hafnium oxide (Pca2_1, no. 29), H interstitial paired with Y at the Hf position (H_i–Y_Hf), defect charge 0, C1 point symmetry by RPBE at r2SCAN's lattice -> length of the defect's H-O bond 0.979 Å, H...O separation between the hydrogen of the defect and the closest acceptor it points towards 1.936 Å